1. HfMgSc<sub>2</sub> in Cmmm: PET-MAD-S 1.6 (machine-learned potential) atomic volume 23.7 Å^3/atom
2. Rb<sub>2</sub>ScSe<sub>4</sub>Y in P2/m: r2SCAN atomic volume 29.2 Å^3/atom